Simulation summary

Compound & System & Theory & Remark & Trap energy E_T − E_V for the +1/0 transition, with respect to the a-In2O3 valence band [eV] & E_c − E(+1/0), amorphous In2O3 [eV] & Trap energy E_T − E_V for the +1/0 transition, with respect to the a-HfO2 valence band [eV] & E_c − E(+1/0), amorphous HfO2 [eV] \\
\hline
hydrogen interstitial close to the amorphous HfO2/amorphous In2O3 interface & d = 6.8 Å from interface 2 into a-In2O3, bonding: 1 O (q = +1), 2 In (q = -1) & DFT-HSE06 & one site in one model; one charge is only metastable; not converged with the cell's size; this method missed its lab check & 5.95 & -3.91 & 6.06 & -0.50 \\